Simulation summary

With HSE, we obtain for O vacancy with added F near the amorphous SiO2/amorphous InGaZnO4 interface (model 2) (at a depth of 1.3 Å in amorphous InGaZnO4 from interface 2) (remark: one site in one model; a lower structure may be missing; not checked against measurements) a binding energy (positive if bound) relative to interstitial F 7.0 Å into the amorphous InGaZnO4 (Fermi level at the VBM of amorphous InGaZnO4) of 1.80 eV.